With SevenNet-0 (machine-learned potential), we obtain for NaOH [Pbcm] a shear modulus (VRH average) of 20.34 GPa, a polycrystalline Young's modulus (Hill) of 51.94 GPa, an E − E(P21/m) of 14.40 meV per atom, a Hill-averaged Poisson ratio of 0.277, a longitudinal wave velocity of the polycrystalline aggregate of 5.476 km s⁻¹ and a speed of sound (shear waves, polycrystal) of 3.043 km s⁻¹.
Calculations on TiTaAg₂ [P4/mmm] with EAM (force field) (remark: doubtful: it relaxed to a cell whose proportions differ from the given one's by over 8%) yield a lowest q = 0 optical phonon frequency ν_opt (minus sign if imaginary) of 68.96 cm⁻¹.
With MACE-MPA-0 (machine-learned potential), we obtain for RhNi₅Al₆ [P4/mmm] an elastic constant C44 of 113.3 GPa, a Hill-averaged Poisson ratio of 0.309, a longitudinal wave velocity of the polycrystalline aggregate of 6.652 km s⁻¹, a speed of sound (shear waves, polycrystal) of 3.500 km s⁻¹ and a Debye characteristic temperature from elastic data of 505.1 K.
Calculations on Mg₂Cd₄S₃Te₃ [P3m1] with DFT (LDA) yield a computed bandgap of 0.30 eV.
Calculations on B2NP [Pmm2] (at 1.5 GPa) with rev-vdW-DF2 yield an effective mass of electrons of 0.89 m0.
Calculations on Hf₄AlN₃ [P6₃/mmc] (-0.5% biaxial strain in the (0001) plane) with PET-OMAD-S (machine-learned potential) yield a volume of 13.3 Å3/atom.
With DFT-PBE, we obtain for Si₃P₄ [P6₃/m] (at 0.5 GPa) a volume change of -0.648 %.
Calculations on beryllium difluoride (BeF₂) [P6₂22] with GW (G0W0@PBE) yield a computed smallest direct gap of 12.77 eV.
With rev-vdW-DF2, we obtain for W₂SeTe₃ [P3̄m1] a hole conductivity effective mass (directional harmonic mean) of 0.675 m0 and an E_rel (reference: P3m1 ordering, 7% unlike pairs) of 1.013 meV per atom.
With RPBE, we obtain for GeSi9 [R3m] a computed bandgap of 0.64 eV.
Calculations on In₂TeSe [Cm] (-3.6% biaxial strain in the (001) plane, other dimensions held) with PBE+D3(BJ) yield an effective mass of electrons of 0.09 m0.
With DFT (LDA), we obtain for Ga3PAs2 [Pmm2] an effective mass of electrons of 0.05 m0.